Task: estimate the r²SCAN result for HO2V in Pmn21, orthorhombic.
Answer: crystal density 4.27 g cm⁻³, ΔE vs. competing phases 12 meV per atom, atomisation energy per atom 5.23 eV per atom and DOS at E_F 0.32 per eV per atom
As measured, HO2V (montroseite, Pnma) has a density of 4 g/cm³.

Task: estimate the GGA-PBE result for MgMn2O4 in I41/amd.
Answer: E_form -2.0 eV per atom

Q: What does HSE give for AlCrN2 in R-3m, rhombohedral?
A: The calculated min. direct gap is 3.76 eV.

Task: estimate the GGA-PBE result for B2F7K in P-421m, tetragonal.
Answer: crystal density 2.15 g cm⁻³, ΔE vs. competing phases 17 meV per atom and atomisation energy per atom 5.07 eV per atom

Task: estimate the spin-polarised G0W0 from HSE06 (with PBE+U's spin-orbit coupling added) result for CoLi2Mn3O8 in R-3m, rhombohedral.
Answer: energy separation between spin-up and spin-down conduction band minima from one-shot GW on HSE06 with spin-orbit interaction 0.24 eV, G0W0(HSE06) quasiparticle gap including SOC 2.06 eV and separation between the CBM and the lowest empty d state in spin-orbit-corrected one-shot GW starting from HSE06 0.00 eV

Q: What does r2SCAN+U give for Cr2Fe2O9 in C2/m, monoclinic?
A: The net spin moment is 0.0 μ_B/atom.

Task: estimate the r2SCAN+rVV10 result for CsRb2Bi in Fm-3m.
Answer: crystal density 4.75 g cm⁻³ and atomisation energy per atom 1.77 eV per atom

Q: What does r2SCAN+rVV10 give for Ir2O9Sr3 in R-3m, rhombohedral?
A: The crystal density is 7.53 g cm⁻³, the ΔE vs. competing phases is -4 meV per atom and the atomisation energy per atom is 5.28 eV per atom.

Q: What does r²SCAN give for LaN3Np in Imma, orthorhombic?
A: The calculated min. direct gap is 1.01 eV.

Task: estimate the r²SCAN result for FeO2Rb in I-42d, tetragonal.
Answer: crystal density 4.29 g cm⁻³ and atomisation energy per atom 4.56 eV per atom

Q: What does r²SCAN give for Be2Mn2Th in I4/mmm, tetragonal?
A: The crystal density is 7.25 g cm⁻³, the ΔE vs. competing phases is 188 meV per atom, the atomisation energy per atom is 3.96 eV per atom and the DOS at E_F is 0.54 per eV per atom.

Task: estimate the r²SCAN result for F6LiNiRb2 in I4/mmm, tetragonal.
Answer: maximum magnetic moment on an individual atom 0.84 μB, magnetisation μ_0M 0.00 T and energy advantage of parallel spin alignment over the best alternative arrangement -1 meV per magnetic atom

Q: What does HSE give for Cu2GeK2S4 in P1, triclinic?
A: The calculated band-gap energy is 2.0 eV.
In experiments on Cu2GeK2S4 (monoclinic), the band gap is 2.3 eV (single crystal).

Task: estimate the HSE result for lanarkite-type O5Pb2Se.
Answer: calculated band-gap energy 3.6 eV

Task: estimate the r2SCAN+U result for CuNi2O3 in Cmcm, orthorhombic.
Answer: maximum magnetic moment on an individual atom 1.64 μB and magnetisation μ_0M 0.00 T

Task: estimate the r²SCAN result for CoFeTe4Tl2 in I-42m, tetragonal.
Answer: E_form -0.1 eV per atom